Calculated properties

DFT (r2SCAN) gives AuTi₅N₄ (R-3m, No. 166) an absorption cross section per particle volume (C_abs/V) for a small sphere immersed in water, 400 to 700 nm of 29 μm²/μm³ and an absorption cross section per particle volume (C_abs/V) for a small sphere immersed in water, 700 to 1350 nm of 3.8 μm²/μm³.
DFT (r2SCAN) predicts that ordered Hf₀.₂₅Ti₀.₇₅As₀.₅P₀.₅ (P3m1, No. 156) has an absorption cross section per particle volume (C_abs/V) for a small sphere immersed in water, 400 to 700 nm of 13 μm²/μm³ and an absorption cross section per particle volume (C_abs/V) for a small sphere immersed in water, 700 to 1350 nm of 5.4 μm²/μm³.